First-principles data

Within MEAM (force field), fluorite-type PtAl2 (Fm-3m, #225) (-3.6% uniaxial strain along [001], other dimensions held) (remark: without LO-TO splitting) is found to have a top optical phonon of 452 cm-1. Within PET-OMAD-S (machine-learned potential), CsK2InCl4 (P2/m) (remark: without LO-TO splitting) is found to have a top optical phonon of 152 cm-1. CrSnO4 (P213, #198) (on the lattice of WSnO4) was studied in DFT (PBEsol) (remark: without LO-TO splitting), where its top optical phonon equals 897 cm-1. Within SevenNet-0 (machine-learned potential), CrMo2Ru6Si3 (Immm, #71) (remark: without LO-TO splitting) is found to have a top optical phonon of 241 cm-1. RbOsF6 (R-3m, #166) (on the lattice of CsOsF6) was studied in HSE06 hybrid DFT (remark: without LO-TO splitting), where its top optical phonon equals 688 cm-1. BaSnF6 (R-3m, #166) was studied in DFT (PBEsol) (remark: without LO-TO splitting), where its top optical phonon equals 565 cm-1. CuPS (Pnma, #62) was studied in DFT (PBEsol) (remark: without LO-TO splitting), where its top optical phonon equals 471 cm-1. Within PET-MAD-S 1.6 (machine-learned potential), ordered Sc0.5In0.25Al0.25N (C2/m, #12) (remark: without LO-TO splitting) is found to have a top optical phonon of 689 cm-1. Within MACE-MPA-0 (machine-learned potential), Pt2Cu3 (C2/m) (remark: without LO-TO splitting) is found to have a top optical phonon of 192 cm-1. Within MACE-MPA-0 (machine-learned potential), KY2NbO6 (C2/m, #12) (on the lattice of KLa2NbO6) (remark: without LO-TO splitting) is found to have a top optical phonon of 733 cm-1. Within DFT (PBEsol), GaSb3N3As (P3m1, #156) (remark: without LO-TO splitting) is found to have a top optical phonon of 547 cm-1. Within SevenNet-0 (machine-learned potential), CaAl2As2 (R-3m, #166) (remark: without LO-TO splitting) is found to have a top optical phonon of 379 cm-1. Within r2SCAN meta-GGA, ordered In0.5Al0.5P0.5Sb0.5 (Pmm2, #25) (remark: without LO-TO splitting) is found to have a top optical phonon of 364 cm-1. Within DFT (PBEsol), Y2Se3 (C2/m, #12) (-1.5% biaxial strain in the (001) plane) (remark: without LO-TO splitting) is found to have a top optical phonon of 228 cm-1. H2ScBr5 (P1) was studied in r2SCAN+D3(BJ) (remark: without LO-TO splitting), where its top optical phonon equals 1422 cm-1. Within r2SCAN meta-GGA, Ga2AlBP4 (P-42m, #111) (on the lattice of Ga2AlBAs4) (remark: without LO-TO splitting) is found to have a top optical phonon of 489 cm-1. ordered In0.25Al0.75Sb0.25As0.75 (P3m1, #156) (-1.5% biaxial strain in the (10-10) plane) was studied in DFT (PBEsol) (remark: without LO-TO splitting), where its top optical phonon equals 374 cm-1. Within DFT (PBEsol), La2CoNiO6 (R-3) (remark: doubtful; without LO-TO splitting) is found to have a top optical phonon of 564 cm-1. Within MACE-MPA-0 (machine-learned potential), CrAs2 (P63/mmc, #194) (remark: doubtful: it relaxed to a cell whose proportions differ from the given one's by over 8%; without LO-TO splitting) is found to have a top optical phonon of 214 cm-1. Sr2CdI6 (P-31m, #162) (at 1.5 GPa) was studied in rVV10 (remark: without LO-TO splitting), where its top optical phonon equals 149 cm-1. Within HSE03, Nb3Se (Pm-3n, #223) (remark: without LO-TO splitting) is found to have a top optical phonon of 292 cm-1. C2Cl4S2 (P21/c, #14) (at 6 GPa) was studied in r2SCAN+D3(BJ) (remark: without LO-TO splitting), where its top optical phonon equals 857 cm-1. Co3PdMn4 (Im-3m, #229) (on the lattice of Co3NiMn4) was studied in DFT (PBEsol) (remark: without LO-TO splitting), where its top optical phonon equals 363 cm-1. RuPt7 (Fm-3m, #225) was studied in PET-OMAD-S (machine-learned potential) (remark: without LO-TO splitting), where its top optical phonon equals 205 cm-1. Within DFT (PBEsol), ordered Ba0.5Sr0.5NbO3 (Fm-3m, #225) (at 10 GPa) (remark: without LO-TO splitting) is found to have a top optical phonon of 809 cm-1. ZrV2S4Se2 (P-3m1, #164) was studied in r2SCAN+rVV10 (remark: without LO-TO splitting), where its top optical phonon equals 382 cm-1. Within Hartree-Fock, NaSbSe2 (R-3m, #166) (remark: without LO-TO splitting) is found to have a top optical phonon of 205 cm-1. Al3NP2 (P-4m2, #115) (-1.5% uniaxial strain along [001]) was studied in DFT (PBEsol) (remark: without LO-TO splitting), where its top optical phonon equals 566 cm-1. Cs2PdSe2 (Immm, #71) (on the lattice of Cs2PdS2) was studied in DFT (PBEsol) (remark: without LO-TO splitting), where its top optical phonon equals 260 cm-1. Within PBEsol+D3(BJ), KInCl2 (R-3m, #166) (remark: doubtful: it relaxed to a cell whose proportions differ from the given one's by over 8%; without LO-TO splitting) is found to have a top optical phonon of 231 cm-1. LuRhH6 (R-3m, #166) was studied in PET-OMat-S (machine-learned potential) (remark: without LO-TO splitting), where its top optical phonon equals 2027 cm-1. Within PET-OMat-S (machine-learned potential), CsGaBr3 (C2/m, #12) (remark: without LO-TO splitting) is found to have a top optical phonon of 295 cm-1.